* AlHfNi in P-62m, no. 189, uniaxial strain ε = -3.6% along [1-100]: CHGNet 0.3.0 (machine-learned potential) mean atomic volume 15.5 Å3/atom
* Ag4SnSr in F-43m, no. 216: r²SCAN B_0 70 GPa